At the r2SCAN level, tetragonal Ca1 Cl2 I2 Rb2 in No. 139 shows a lowest q = 0 optical phonon frequency ν_opt (minus sign if imaginary) of 33.08 cm⁻¹, an average high-frequency dielectric constant of 2.787, a n_avg (long-wavelength limit, mean over directions) of 1.669 and a ne − no of 0.035.
According to PBEsol, trigonal Mg-Ni-Ag compound MgNi3Ag2 in No. 164 (at the lattice parameters of MgPd3Ag2) (remark: without LO-TO splitting) has a highest phonon wavenumber at q = 0 (without LO–TO splitting) of 228 cm⁻¹.
At the Tersoff (force field) level, α-quartz silica in No. 154 (uniaxially strained by +1.5% along [0001]) shows a strain-induced change in total energy of 0.658 meV atom⁻¹ and a uniaxial tensile stress (negative in compression) of 1.035 GPa.
According to LDA, tetragonal Y-Ti-Cu compound YTiCu2 in No. 123 (at the lattice parameters of YTiRu2) has a DOS within ~0.2 eV of EF of 1.384 states/eV per atom, a mean Fermi velocity ⟨vF⟩ of 2.118 10⁵ m/s and a largest local spin magnetic moment μ_spin of 0.000 Bohr magnetons.
According to PET-OMat-S (machine-learned potential), hexagonal silver gold aluminum oxide AgAuAl2O4 in No. 187 (remark: without LO-TO splitting) has a highest phonon wavenumber at q = 0 (without LO–TO splitting) of 729 cm⁻¹.
According to r2SCAN, rhombohedral As2 Mg2 O8 Sr1 in No. 148 has a computed smallest direct gap of 4.449 eV.
In the lab, SrTa2O6 (orthorhombic, Pnma) shows a band gap of 4.4 eV. According to HSE06, SrTa2O6 in C2/m has a computed smallest direct gap of 5.833 eV.
At the PBEsol+DMFT level, orthorhombic praseodymium nickel silicide PrNiSi2 in No. 38 (remark: 4f levels left out) shows a computed energy band gap of 0.00 eV.